{"formula": "adsorbate-free Cu(111)", "case": "C atom (in C3H11AlN; bonded to 3 H and N; one of 3 alike) of reacted AlH3(NMe3) (split into C3H11AlN (on Cu) and H (on Cu)), coverage 1.14 per nm²", "xc": "RPBE ΔSCF on r2SCAN+rVV10 geometries", "remark": "not checked against measurements; other products may be lower; the hole is probably overscreened in this small cell", "core-level C 1s binding-energy shift (relative to C bonded to 3 H and N in gaseous AlH3(NMe3), after adding the adsorbate-free surface's work function) [eV]": -0.51}
{"formula": "bare α-Al2O3(0001)", "case": "C atom (bonded to 4 F) of intact adsorbed CF4, coverage 0.73 per nm²", "xc": "PBEsol ΔSCF on r2SCAN+rVV10 geometries", "remark": "not checked against measurements; less sure, as electrons probably drifted into a level that the hole pulls down", "C 1s BE shift from C with 4 bonded F neighbors in CF4 vapor [eV]": -0.33}
{"formula": "bare amorphous InGaZnO4", "case": "C atom (in C6H15InN; bonded to 2 H, N and C) of reacted (3-dimethylaminopropyl)dimethylindium (split into C6H15InN (on O) and CH3 (on In)), coverage 0.86 per nm²", "xc": "r2SCAN ΔSCF on r2SCAN+rVV10 geometries", "remark": "not checked against measurements; one small patch, and a learned potential made the glass; other products may be lower", "core-level C 1s binding-energy shift (relative to C bonded to 2 H, N and C in gaseous InMe2(dmp)) [eV]": 0.04, "initial-state part of the C 1s shift (relative to C bonded to 2 H, N and C in gaseous InMe2(dmp)) [eV]": 1.04, "final-state (screening) part of the C 1s shift (relative to C bonded to 2 H, N and C in gaseous InMe2(dmp)) [eV]": -1.00}
{"formula": "hydroxylated α-cristobalite SiO2(101) (single silanols, 4.9 OH/nm²)", "case": "C atom (in C7H9O2Si; bonded to H and 2 C; one of 5 alike) of the adsorbed product of the step O-SiPh(OMe)2* + H2O → O-SiPh(OH)(OMe)* + MeOH (earlier: SiPh(OMe)3 binds at O-H and loses OMe as MeOH), coverage 0.61 per nm²", "xc": "r2SCAN ΔSCF on r2SCAN+rVV10 geometries", "remark": "not checked against measurements; the product may have lower forms", "core-level C 1s binding-energy shift (relative to C bonded to H and 2 C in gaseous SiPh(OMe)3, 1.39 and 1.40 Å from its heavy neighbours) [eV]": 0.16, "initial-state part of the C 1s shift (relative to C bonded to H and 2 C in gaseous SiPh(OMe)3, 1.39 and 1.40 Å from its heavy neighbours) [eV]": 0.55, "final-state (screening) part of the C 1s shift (relative to C bonded to H and 2 C in gaseous SiPh(OMe)3, 1.39 and 1.40 Å from its heavy neighbours) [eV]": -0.39}
{"formula": "H/Ru(0001) (1 ML, fcc hollow)", "case": "C atom (in C4HF6; bonded to 2 F and C) of reacted hexafluorobutadiene (turned into C4HF6 (with H from the slab, on Ru)), coverage 0.99 per nm²", "xc": "RPBE ΔSCF on r2SCAN+rVV10 geometries", "remark": "not checked against measurements; other products may be lower", "E_B(C 1s) + Φ(adsorbate-free surface) − E_B(C 1s, C bonded to 2 F and C in C4F6 gas) [eV]": -2.81}
{"formula": "(0001) face of beta-Si3N4 bearing 6.0 NH2 and 6.0 NH species per square nanometre", "case": "C atom (in C5H13O2Si; bonded to 2 H and 2 C) of the adsorbed product of the step N-H* + Si(nPr)(OMe)3 → N-Si(nPr)(OMe)2* + MeOH, coverage 0.67 per nm²", "xc": "r2SCAN ΔSCF on r2SCAN+rVV10 geometries", "remark": "not checked against measurements; the product may have lower forms", "core-level C 1s binding-energy shift (relative to C bonded to 2 H and 2 C in gaseous Si(nPr)(OMe)3) [eV]": -1.33, "initial-state part of the C 1s shift (relative to C bonded to 2 H and 2 C in gaseous Si(nPr)(OMe)3) [eV]": -0.42, "final-state (screening) part of the C 1s shift (relative to C bonded to 2 H and 2 C in gaseous Si(nPr)(OMe)3) [eV]": -0.91}
{"formula": "amorphous HfO2 bearing 6.7 OH groups per square nanometer", "case": "C atom (bonded to H, N and 2 C; one of 2 alike) of intact adsorbed SiH3(NiPr2), coverage 0.84 per nm²", "xc": "HSE06 ΔSCF on r2SCAN+rVV10 geometries", "remark": "not checked against measurements; one small patch, and a learned potential made the glass", "core-level C 1s binding-energy shift (relative to C bonded to H, N and 2 C in gaseous SiH3(NiPr2)) [eV]": -0.83}
{"formula": "adsorbate-free Mo(110)", "case": "C atom (bonded to O and 2 C, and to Mo of the surface) of intact adsorbed acetone, coverage 0.89 per nm²", "xc": "PBEsol ΔSCF on r2SCAN+rVV10 geometries", "remark": "not checked against measurements", "core-level C 1s binding-energy shift (relative to C bonded to O and 2 C in gaseous acetone, after adding the adsorbate-free surface's work function) [eV]": -3.69}
{"formula": "adsorbate-free Ir(111)", "case": "C atom (in CO; bonded to O, and to 3 Ir of the surface) of the adsorbed product of the step CoCp(CO)2 → Co(C5H5)(CO)* + CO*, coverage 0.98 per nm²", "xc": "RPBE ΔSCF on r2SCAN+rVV10 geometries", "remark": "not checked against measurements; the product may have lower forms", "C 1s CLS (ref. C bonded to O and Co in gaseous Co(C5H5)(CO)2, work function of the adsorbate-free surface added) [eV]": -1.76}
{"formula": "adsorbate-free W(110)", "case": "C atom (in C4H4; bonded to H and 2 C, and to W of the surface) of reacted thiophene (split into C4H4 (on W) and S (on W)), coverage 0.88 per nm²", "xc": "PBEsol ΔSCF on r2SCAN+rVV10 geometries", "remark": "not checked against measurements; other products may be lower", "core-level C 1s binding-energy shift (relative to C bonded to H and 2 C in gaseous thiophene, after adding the adsorbate-free surface's work function) [eV]": -1.44}
{"formula": "bare NiSi(010), in the setting Pnma, whose b is the shortest axis", "case": "C atom (in C2H5; bonded to 3 H and C) of reacted ZnEt2 (split into C2H5Zn (on Ni and Si) and C2H5 (on Si)), coverage 0.44 per nm²", "xc": "r2SCAN ΔSCF on r2SCAN+rVV10 geometries", "remark": "not checked against measurements; the thin slab distorts; the surface is metastable, as it has a lower form; other products may be lower", "ΔBE (C 1s, adsorbate-free surface WF added) vs. C bonded to 3 H and C in DEZn gas [eV]": -1.37, "initial-state part of the C 1s shift (relative to C bonded to 3 H and C in gaseous ZnEt2, after adding the adsorbate-free surface's work function) [eV]": 0.73, "final-state (screening) part of the C 1s shift (relative to C bonded to 3 H and C in gaseous ZnEt2, after adding the adsorbate-free surface's work function) [eV]": -2.10}
{"formula": "bare RuAl (110) substrate", "case": "C atom (in C8H12Pt; bonded to H and 2 C, and to Ru of the surface; C-C 1.46 to 1.47 Å, C-surface Ru 2.16 Å) of reacted Pt(MeCp)Me3 (split into C8H12Pt (on Al and Ru), CH3 (on Al and Ru) and H (on Ru)), coverage 1.00 per nm²", "xc": "RPBE ΔSCF on r2SCAN+rVV10 geometries", "remark": "not checked against measurements; other products may be lower", "core-level C 1s binding-energy shift (relative to C bonded to H, 2 C and Pt in gaseous Pt(MeCp)Me3, 1.43, 1.43 and 2.33 Å from its heavy neighbours, after adding the adsorbate-free surface's work function) [eV]": -0.90}
{"formula": "clean CoSi2(111) surface with Si–Co–Si trilayer termination", "case": "C atom (in C6H18N3Sn; bonded to 3 H and N; one of 6 alike) of reacted Sn(NMe2)4 (split into C6H18N3Sn (on Co and Si) and C2H6N (on Si)), coverage 0.91 per nm²", "xc": "RPBE ΔSCF on r2SCAN+rVV10 geometries", "remark": "not checked against measurements; other products may be lower", "Fermi-referenced carbon 1s binding energy plus the adsorbate-free surface's work function, minus the 1s binding energy of carbon bonded to 3 H and N in gaseous Sn(NMe2)4 [eV]": -0.27}
{"formula": "bare MgO (100) substrate", "case": "C atom (bonded to 3 H and C; one of 4 alike) of intact adsorbed Zr(NEtMe)4, coverage 0.71 per nm²", "xc": "HSE06 ΔSCF on r2SCAN+rVV10 geometries", "remark": "not checked against measurements", "core-level C 1s binding-energy shift (relative to C bonded to 3 H and C in gaseous Zr(NEtMe)4) [eV]": -0.83}
{"formula": "adsorbate-free Rh(111)", "case": "C atom (bonded to 3 H and Si; one of 3 alike) of intact adsorbed SiMe3(NMe2), coverage 1.01 per nm²", "xc": "r2SCAN ΔSCF on r2SCAN+rVV10 geometries", "remark": "not checked against measurements", "shift in carbon 1s binding energy, after adding the work function of the surface without adsorbate, from that of C bonded to 3 H and one Si in N,N-dimethyltrimethylsilylamine vapour [eV]": -0.56, "initial-state C 1s CLS (ref.: C bonded to 3 H and Si in gas-phase DMATMS, work function Φ of the adsorbate-free surface added) [eV]": 1.64, "final-state term of ΔE_B(C 1s) relative to C bonded to 3 H and Si in gaseous (CH3)3SiN(CH3)2 (adsorbate-free work function φ added to the surface E_B) [eV]": -2.20}
{"formula": "Si0.5Ge0.5(100)-(2×1), with one H on each dimer atom", "case": "C atom (in C4H12HfO4; bonded to 3 H and O; C-O 1.46 Å) of reacted Hf(OMe)4 (inserted into a surface Ge-Si bond), coverage 0.82 per nm²", "xc": "r2SCAN ΔSCF on r2SCAN+rVV10 geometries", "remark": "not checked against measurements; one random arrangement of the alloy; other products may be lower; less sure, as electrons probably drifted into a level that the hole pulls down", "C 1s XPS chemical shift from C bound to 3 H and one O in gas-phase hafnium(IV) methoxide [eV]": -0.44, "final-state (screening) part of the C 1s shift (relative to C bonded to 3 H and O in gaseous Hf(OMe)4) [eV]": -1.70}
{"formula": "bare Si(100), with buckled dimers (p(2×2))", "case": "C atom (bonded to 2 H and 2 C; 2.9 Å above the adsorbate-free surface's top heavy atom) of intact adsorbed BuSH, coverage 0.85 per nm²", "xc": "HSE06 ΔSCF on r2SCAN+rVV10 geometries", "remark": "not checked against measurements", "core-level C 1s binding-energy shift (relative to C bonded to 2 H and 2 C in gaseous BuSH, 1.52 and 1.53 Å from its heavy neighbours) [eV]": -0.55}
{"formula": "TiN(111) slab capped by a complete O plane in place of the next N plane, with one O–H bond per three capping O atoms", "case": "C atom (in C7H18NSi, which has no bond to the surface; bonded to 2 H and 2 C; one of 2 alike) of reacted trimethyl(pyrrolidino)silane (turned into C7H18NSi (with H from the slab, with no bond to the surface)), coverage 1.08 per nm²", "xc": "PBEsol ΔSCF on r2SCAN+rVV10 geometries", "remark": "not checked against measurements; an idealized termination; other products may be lower; the hole is probably overscreened in this small cell; a charge-transfer final state, so the main line may lie higher", "core-level C 1s binding-energy shift (relative to C bonded to 2 H and 2 C in gaseous SiMe3(NC4H8), after adding the adsorbate-free surface's work function) [eV]": -0.42}
{"formula": "bare GaN (10-10) substrate", "case": "C atom (in C5H7O2; bonded to H and 2 C) of reacted acetylacetone (enol) (split into C5H7O2 (on Ga) and H (on N)), coverage 1.01 per nm²", "xc": "HSE06 ΔSCF on r2SCAN+rVV10 geometries", "remark": "not checked against measurements; other products may be lower", "ΔE_B(C 1s) relative to gas-phase acacH (C bonded to H and 2 C) [eV]": -0.94}
{"formula": "cubic diamond (carbon)", "case": "germanium-vacancy pair (Ge_{C}–V_{C}), charge -2, atom: C with 3 C at 1.51 to 1.53 Å and 1 Ge at 2.00 Å, 2.0 Å from the defect", "xc": "HSE06 ΔSCF on r2SCAN geometries", "remark": "such values missed their lab check", "C 1s core-electron binding energy shift (ΔCEBE) relative to the pristine lattice [eV]": -3.65}
{"formula": "adsorbate-free Co(0001)", "case": "C atom (in C2H6Si; bonded to 3 H and Si; one of 2 alike) of reacted SiMe3Cl (split into C2H6Si (on Co), CH3 (on Co) and Cl (on Co)), coverage 1.19 per nm²", "xc": "RPBE ΔSCF on r2SCAN+rVV10 geometries", "remark": "not checked against measurements; other products may be lower", "work-function-corrected C 1s BE shift (adsorbate-free surface Φ added) relative to C bonded to 3 H and Si in gas-phase TMSCl [eV]": -1.56}